Simulation summary

Task: estimate the AM05 result for chalcopyrite CuBSe2 (I-42d).
Answer: formation energy per atom -0.1 eV/atom

Q: What does RPA@r2SCAN give for rhombohedral Ag$_2$S$_3$ (R-3m)?
A: The formation energy per atom is 0.2 eV/atom.

Q: What does r2SCAN give for Be2Hg3S4Se (Imm2)?
A: The formation energy per atom is -0.5 eV/atom.

Task: estimate the PET-OMat-S (machine-learned potential) result for rhombohedral Ga$_5$In$_2$N$_6$Sb (R3m).
Answer: formation energy per atom -0.2 eV/atom